DFT results

r²SCAN run on amorphous oxide with a metal composition of In:Ga:Zn = 2:1:2, O atom (bonded to 2 In, 1 Ga and 1 Zn; 3.51 Å from the defect) at interstitial H (charge +1; as a hydroxyl; nearest metals Zn at 2.5 Å, In at 2.7 Å, Zn at 2.7 Å, In at 2.8 Å and In at 3.5 Å) (remark: such values missed their lab check; a learned potential made the glass; includes a lasting rearrangement of the glass) finished: ¹⁷O quadrupolar coupling constant C_Q = -3.01 MHz, η (EFG) = 0.87
LAK on r²SCAN geometries run on amorphous In-Zn oxide (In:Zn = 1:5), O atom (bonded to 4 Zn; 2.89 Å from the defect) at an O vacancy (charge +2; the missing O was bonded to 4 Zn; nearest metals Zn at 1.9 Å, Zn at 1.9 Å, Zn at 2.1 Å, Zn at 2.3 Å and Zn at 3.4 Å) (remark: such values missed their lab check; a learned potential made the glass; includes a lasting rearrangement of the glass) finished: ¹⁷O quadrupolar coupling constant C_Q = -2.18 MHz
HSE06 on r²SCAN geometries run on amorphous oxide with a metal composition of In:Ga:Zn = 2:3:1, O atom (bonded to 1 In and 2 Ga; to 2 In and 2 Ga without the defect; 3.60 Å from the defect) at interstitial H (charge -1; as H on metal; nearest metals In at 1.8 Å, Ga at 1.9 Å, In at 2.5 Å, Zn at 2.6 Å and In at 3.2 Å) (remark: such values missed their lab check; a learned potential made the glass; usually not the lowest form at this charge) finished: ¹⁷O quadrupolar coupling constant C_Q = 5.07 MHz
r²SCAN with semicore states run on amorphous In-Ga oxide (In:Ga = 1:2), O atom (bonded to 2 In and 1 Ga at 1.78 to 2.12 Å), defect-free, quenched sample 8 (remark: such values missed their lab check; a learned potential made the glass) finished: ¹⁷O quadrupolar coupling constant C_Q = 5.61 MHz
LAK on r²SCAN geometries run on amorphous InZnO_x (In/Zn = 2/1), O atom (bonded to 3 In and 1 Zn at 1.89 to 2.27 Å), no defects, quench #7 (remark: such values missed their lab check; a learned potential made the glass) finished: ¹⁷O quadrupolar coupling constant C_Q = -2.00 MHz
LAK on r²SCAN geometries run on amorphous Ga-Zn oxide (Ga:Zn = 1:1), O atom (bonded to 2 Ga and 1 Zn; 3.75 Å from the defect) at an O vacancy holding one H (charge +1; as H on metal; the missing O was bonded to 2 Ga and 1 Zn; nearest metals Ga at 1.8 Å, Ga at 1.9 Å, Zn at 2.6 Å, Zn at 2.9 Å and Ga at 3.3 Å) (remark: such values missed their lab check; a learned potential made the glass) finished: ¹⁷O quadrupolar coupling constant C_Q = 5.23 MHz
LAK on r²SCAN geometries run on amorphous In-Ga oxide (In:Ga = 1:1), O atom (bonded to 1 In and 2 Ga; 2.84 Å from the defect) at an O vacancy holding one H (charge -1; as H on metal; the missing O was bonded to 1 In and 2 Ga; nearest metals Ga at 2.0 Å, Ga at 2.2 Å, In at 2.3 Å, In at 2.8 Å and In at 3.5 Å) (remark: such values missed their lab check; a learned potential made the glass; metals trap two of the electrons, and in HSE06 such forms are almost never as stable as charge +1; includes a lasting rearrangement of the glass) finished: ¹⁷O quadrupolar coupling constant C_Q = 4.54 MHz
LAK on r²SCAN geometries run on amorphous oxide with a metal composition of In:Ga:Zn = 2:1:3, O atom (bonded to 1 In and 3 Zn; 3.92 Å from the defect) at an O vacancy holding one H (charge +1; as H on metal; the missing O was bonded to 1 In, 1 Ga and 1 Zn; nearest metals Zn at 1.9 Å, In at 2.2 Å, In at 3.0 Å, Zn at 3.1 Å and Zn at 3.1 Å) (remark: such values missed their lab check; a learned potential made the glass; includes a lasting rearrangement of the glass) finished: ¹⁷O quadrupolar coupling constant C_Q = -2.89 MHz
HSE06 on r²SCAN geometries run on amorphous InGaO_x (In/Ga = 3/1), O atom (bonded to 3 In and 1 Ga; 3.68 Å from the defect) at an O vacancy (charge +2; the missing O was bonded to 3 In and 1 Ga; nearest metals In at 2.1 Å, Ga at 2.4 Å, In at 2.5 Å, In at 2.7 Å and Ga at 3.3 Å) (remark: such values missed their lab check; a learned potential made the glass) finished: ¹⁷O quadrupolar coupling constant C_Q = 2.25 MHz
LAK on r²SCAN geometries run on amorphous GaZnO_x (Ga/Zn = 5/1), O atom (bonded to 3 Ga at 1.89 to 1.94 Å), no defects, quench #7 (remark: such values missed their lab check; a learned potential made the glass) finished: ¹⁷O quadrupolar coupling constant C_Q = 6.62 MHz
r²SCAN run on amorphous GaZnO_x (Ga/Zn = 2/1), O atom (bonded to 2 Ga and 1 Zn; 3.97 Å from the defect) at an O vacancy (charge +2; the missing O was bonded to 2 Ga and 2 Zn; nearest metals Ga at 2.1 Å, Ga at 2.3 Å, Zn at 2.4 Å, Zn at 2.7 Å and Ga at 3.6 Å) (remark: such values missed their lab check; a learned potential made the glass) finished: ¹⁷O quadrupolar coupling constant C_Q = 4.58 MHz, η (EFG) = 0.04
LAK on r²SCAN geometries run on amorphous oxide with a metal composition of In:Ga:Zn = 4:1:1, O atom (neighbours In at 2.03 Å (which has 5 O), In at 2.12 Å (5 O), In at 2.16 Å (5 O); 2.71 Å from the defect) at an O vacancy holding one H (charge +1; as H on metal; the missing O was bonded to 3 In; nearest metals In at 2.1 Å, In at 2.3 Å, In at 2.5 Å, In at 3.1 Å and In at 3.2 Å) (remark: such values missed their lab check; a learned potential made the glass) finished: ¹⁷O quadrupolar coupling constant C_Q = 4.84 MHz, η (EFG) = 0.47
HSE06 on r²SCAN geometries run on amorphous oxide with a metal composition of In:Ga:Zn = 1:2:1, O atom (bonded to 1 In and 2 Ga; 2.57 Å from the defect) at an O vacancy holding one H (charge +1; as H on metal; the missing O was bonded to 1 In and 2 Ga; nearest metals Ga at 1.7 Å, In at 2.7 Å, Ga at 2.9 Å, Ga at 3.0 Å and Zn at 3.1 Å) (remark: such values missed their lab check; a learned potential made the glass) finished: ¹⁷O quadrupolar coupling constant C_Q = 5.85 MHz
LAK on r²SCAN geometries run on amorphous GaZnO_x (Ga/Zn = 1/2), O atom (neighbours Zn at 1.93 Å (which has 4 O), Zn at 1.94 Å (4 O), Zn at 1.96 Å (4 O), Zn at 2.05 Å (5 O); 2.56 Å from the defect) at an O vacancy (charge 0; the missing O was bonded to 1 Ga and 3 Zn; nearest metals Ga at 1.4 Å, Zn at 1.6 Å, Zn at 2.2 Å, Zn at 2.3 Å and Zn at 3.2 Å) (remark: such values missed their lab check; a learned potential made the glass) finished: ¹⁷O quadrupolar coupling constant C_Q = -1.43 MHz, η (EFG) = 0.61
LAK on r²SCAN geometries run on amorphous InZnO_x (In/Zn = 5/1), O atom (bonded to 1 In and 3 Zn; 3.05 Å from the defect) at interstitial H (charge +1; as a hydroxyl; nearest metals Zn at 2.4 Å, In at 2.6 Å, In at 2.7 Å, In at 2.8 Å and Zn at 2.8 Å) (remark: such values missed their lab check; a learned potential made the glass) finished: ¹⁷O quadrupolar coupling constant C_Q = -0.75 MHz
LAK on r²SCAN geometries run on amorphous InGaO_x (In/Ga = 2/1), O atom (bonded to 2 In and 1 Ga at 1.87 to 2.23 Å), no defects, quench #7 (remark: such values missed their lab check; a learned potential made the glass) finished: ¹⁷O quadrupolar coupling constant C_Q = 4.48 MHz
r²SCAN run on amorphous GaZnO_x (Ga/Zn = 1/5), O atom (bonded to 1 Ga and 3 Zn; 3.30 Å from the defect) at an O vacancy (charge 0; the missing O was bonded to 4 Zn; nearest metals Zn at 1.6 Å, Zn at 1.7 Å, Zn at 1.7 Å, Zn at 2.0 Å and Zn at 3.1 Å) (remark: such values missed their lab check; a learned potential made the glass) finished: ¹⁷O quadrupolar coupling constant C_Q = 3.90 MHz, η (EFG) = 0.78
r²SCAN run on amorphous InGaO_x (In/Ga = 1/5), O atom (neighbours Ga at 1.81 Å (which has 4 O), Ga at 1.85 Å (4 O), In at 2.18 Å (5 O); 3.27 Å from the defect) at an O vacancy holding one H (charge +1; as H on metal; the missing O was bonded to 1 In and 2 Ga; nearest metals Ga at 1.6 Å, In at 2.3 Å, Ga at 2.7 Å, Ga at 2.9 Å and Ga at 3.2 Å) (remark: such values missed their lab check; a learned potential made the glass; includes a lasting rearrangement of the glass) finished: ¹⁷O quadrupolar coupling constant C_Q = 6.04 MHz, η (EFG) = 0.36
r²SCAN run on amorphous oxide with a metal composition of In:Ga:Zn = 1:3:6, O atom (bonded to 4 Zn; 3.17 Å from the defect) at interstitial H (charge -1; as a hydroxyl; nearest metals Zn at 2.2 Å, Zn at 2.4 Å, Ga at 2.4 Å, Zn at 2.7 Å and Zn at 2.8 Å) (remark: such values missed their lab check; a learned potential made the glass; metals trap two of the electrons, and in HSE06 such forms are almost never as stable as charge +1; includes a lasting rearrangement of the glass) finished: ¹⁷O quadrupolar coupling constant C_Q = -1.95 MHz, η (EFG) = 0.75
LAK on r²SCAN geometries run on amorphous oxide with a metal composition of In:Ga:Zn = 3:1:1, O atom (bonded to 3 In and 1 Zn at 1.96 to 2.36 Å), no defects, quench #5 (remark: such values missed their lab check; a learned potential made the glass) finished: ¹⁷O quadrupolar coupling constant C_Q = -2.10 MHz
LAK on r²SCAN geometries run on amorphous oxide with a metal composition of In:Ga:Zn = 5:1:6, O atom (bonded to 2 In and 2 Zn at 1.96 to 2.30 Å), no defects, quench #6 (remark: such values missed their lab check; a learned potential made the glass) finished: ¹⁷O quadrupolar coupling constant C_Q = -3.20 MHz
r²SCAN run on amorphous oxide with a metal composition of In:Ga:Zn = 2:1:1, O atom (neighbours In at 2.07 Å (which has 5 O), In at 2.23 Å (6 O), In at 2.27 Å (6 O), In at 2.39 Å (5 O); 2.26 Å from the defect) at an O vacancy (charge +2; the missing O was bonded to 3 In and 1 Ga; nearest metals In at 2.2 Å, In at 2.3 Å, Ga at 2.4 Å, In at 2.5 Å and In at 3.3 Å) (remark: such values missed their lab check; a learned potential made the glass) finished: ¹⁷O quadrupolar coupling constant C_Q = 2.48 MHz, η (EFG) = 0.73
r²SCAN with semicore states run on amorphous InGaZnO4 quenched at 3 K/ps, O atom (bonded to 1 In, 1 Ga and 1 Zn at 1.83 to 2.15 Å) (the higher in coupling of 2 such), no defects, quench #6 (remark: such values missed their lab check; a learned potential made the glass) finished: ¹⁷O quadrupolar coupling constant C_Q = 5.41 MHz
r²SCAN run on amorphous InZnO_x (In/Zn = 1/1), O atom (bonded to 2 In and 1 Zn; to 2 In and 2 Zn without the defect; 2.97 Å from the defect) at an O vacancy holding two H (charge 0; as two H on metals; the missing O was bonded to 2 In and 2 Zn; nearest metals Zn at 2.0 Å, In at 2.1 Å, Zn at 2.5 Å, In at 2.7 Å and In at 3.4 Å) (remark: such values missed their lab check; a learned potential made the glass; the structure isn't a minimum in HSE06) finished: ¹⁷O quadrupolar coupling constant C_Q = -3.98 MHz, η (EFG) = 0.44
LAK on r²SCAN geometries run on amorphous Ga2O3, O atom (neighbours Ga at 1.82 Å (which has 4 O), Ga at 1.86 Å (4 O), Ga at 2.13 Å (5 O); 3.87 Å from the defect) at an O vacancy holding one H (charge -1; as H on metal; the missing O was bonded to 3 Ga; nearest metals Ga at 1.7 Å, Ga at 1.9 Å, Ga at 2.1 Å, Ga at 3.1 Å and Ga at 3.3 Å) (remark: such values missed their lab check; a learned potential made the glass; metals trap two of the electrons; includes a lasting rearrangement of the glass) finished: ¹⁷O quadrupolar coupling constant C_Q = 4.01 MHz, η (EFG) = 0.75
LAK on r²SCAN geometries run on amorphous In-Ga-Zn oxide (In:Ga:Zn = 10:1:1), O atom (bonded to 3 In; 2.71 Å from the defect) at an O vacancy holding one H (charge -1; as H on metal; the missing O was bonded to 3 In; nearest metals In at 1.8 Å, In at 2.2 Å, In at 2.2 Å, In at 2.9 Å and In at 3.6 Å) (remark: such values missed their lab check; a learned potential made the glass; it may ionize in a larger cell; metals trap two of the electrons, and in HSE06 such forms are almost never as stable as charge +1) finished: ¹⁷O quadrupolar coupling constant C_Q = 4.95 MHz
LAK on r²SCAN geometries run on amorphous In2O3, O atom (bonded to 4 In; 3.97 Å from the defect) at an O vacancy (charge +2; the missing O was bonded to 3 In; nearest metals In at 2.2 Å, In at 2.4 Å, In at 2.6 Å, In at 3.0 Å and In at 3.4 Å) (remark: such values missed their lab check; a learned potential made the glass) finished: ¹⁷O quadrupolar coupling constant C_Q = 1.91 MHz
r²SCAN run on amorphous In-Zn oxide (In:Zn = 1:2), O atom (bonded to 2 In and 2 Zn; 3.19 Å from the defect) at interstitial H (charge -1; as a hydroxyl; nearest metals Zn at 2.4 Å, In at 2.5 Å, Zn at 2.6 Å, In at 2.7 Å and Zn at 2.7 Å) (remark: such values missed their lab check; a learned potential made the glass; it may ionize in a larger cell; metals trap two of the electrons, and in HSE06 such forms are almost never as stable as charge +1) finished: ¹⁷O quadrupolar coupling constant C_Q = 2.00 MHz, η (EFG) = 0.62
HSE06 on r²SCAN geometries run on amorphous oxide with a metal composition of In:Ga:Zn = 3:2:1, O atom (bonded to 1 In, 1 Ga and 1 Zn; 3.50 Å from the defect) at an O vacancy (charge +2; the missing O was bonded to 1 In and 2 Ga; nearest metals Ga at 1.9 Å, Ga at 2.1 Å, In at 2.1 Å, In at 3.3 Å and Ga at 3.5 Å) (remark: such values missed their lab check; a learned potential made the glass; includes a lasting rearrangement of the glass) finished: ¹⁷O quadrupolar coupling constant C_Q = 4.52 MHz
r²SCAN run on amorphous In-Ga-Zn oxide (In:Ga:Zn = 1:1:2), O atom (bonded to 1 In and 1 Ga; to 2 In and 1 Ga without the defect; 1.67 Å from the defect) at interstitial H (charge -1; as a hydroxyl; nearest metals Ga at 2.3 Å, Zn at 2.4 Å, In at 3.0 Å, Ga at 3.1 Å and In at 3.1 Å) (remark: such values missed their lab check; a learned potential made the glass; it may ionize in a larger cell; metals trap two of the electrons, and in HSE06 such forms are almost never as stable as charge +1) finished: ¹⁷O quadrupolar coupling constant C_Q = 4.46 MHz, η (EFG) = 0.74
r²SCAN run on amorphous oxide with a metal composition of In:Ga:Zn = 3:1:2, O atom (bonded to 3 In and 1 Zn; 3.29 Å from the defect) at interstitial H (charge +1; as a hydroxyl; nearest metals Zn at 2.5 Å, In at 2.5 Å, In at 2.8 Å, In at 2.9 Å and Ga at 2.9 Å) (remark: such values missed their lab check; a learned potential made the glass) finished: ¹⁷O quadrupolar coupling constant C_Q = -3.42 MHz, η (EFG) = 0.15
r²SCAN with semicore states run on amorphous oxide with a metal composition of In:Ga:Zn = 1:1:4, O atom (bonded to 1 Ga and 3 Zn at 1.90 to 2.25 Å), no defects, quench #5 (remark: such values missed their lab check; a learned potential made the glass; the sign means little, as η is near 1) finished: ¹⁷O quadrupolar coupling constant C_Q = -2.92 MHz